First-principles data

Cd3Sn2ZnO6 [C2]; vdW-DF2 (remark: doubtful: it includes the strain energy of another functional's geometry); formation enthalpy: -1.20 eV atom⁻¹
SnGeSb2Se5 [R3m]; MS-PBEl (remark: doubtful: it includes the strain energy of another functional's geometry); formation enthalpy: -0.18 eV atom⁻¹